First-principles data

LaSbSeZn in P4/nmm, no. 129
functional: DFT (PBE)
bulk elastic modulus: 36 GPa

LaO6RuSr2 in R-3, no. 148
functional: MACE-MPA-0 (machine-learned potential)
remark: not the ground state
bulk elastic modulus: 115 GPa

wurtzite silicon carbide, starting from the wurtzite structure
functional: SevenNet-l3i5+D3(BJ) (machine-learned potential)
bulk elastic modulus: 223 GPa
experimental value: SiC (β (3C), F-43m): bulk modulus 225 GPa (298 K, from elastic constants)

Al4PAs3 in Amm2
functional: DFT (PBEsol)
bulk elastic modulus: 76 GPa

SbSi in Fm-3m, no. 225
functional: PET-OMat-S (machine-learned potential)
bulk elastic modulus: 69 GPa

MgNiO6Ti2 in R3, no. 146
functional: CHGNet 0.3.0 (machine-learned potential)
bulk elastic modulus: 144 GPa

Hf2O8SiTi in I-4m2, no. 119
functional: PET-OMat-S (machine-learned potential)
bulk elastic modulus: 208 GPa

Al3As4B in P-43m, no. 215
functional: PBE+D4
bulk elastic modulus: 81 GPa